Simulation summary

## monoclinic PNO4 (P21/c), start: HSE06
G0W0 from HSE06 results
least direct gap by G0W0 from HSE06: 5.92 eV
excess of the least direct gap over the band gap by G0W0 from HSE06: 0.00 eV